Formula & System & Method & Remark & Change in transition-state energy from the clean surface, with both energies relative to the gas [eV] \\
\hline
the reaction Ru(PhEt)(chd)* → Ru(cyclo[CH2CHCHCHCHCH])(PhEt)* + H* on Ru(0001) precovered with 1.3 PhEt per nm² & 1.59 nm² cell, PhEt: ethylbenzene, chd: 1,3-cyclohexadiene & RPBE//rev-vdW-DF2 & - & 0.79 \\
reaction MoCp(CO)2(NO)* → MoCp(CO)(NO)* + CO* on Mo(110) precovered with 1.1 (Cp) per nm² & simulation cell of 1.75 nm² in the surface plane & RPBE//rev-vdW-DF2 & the barrier may be too high, as the path starts above the reactants' lowest state; the clean surface's value is doubtful & 0.05 \\
CH3OH* dissociation to CH2OH* + H* on CH2CHCH2/Rh(111) with 3.0 CH2CHCH2 species/nm² & simulation cell of 1.01 nm² in the surface plane & rev-vdW-DF2 & this method missed its lab check on clean surfaces' barriers; it binds differently on the clean surface & 0.20 \\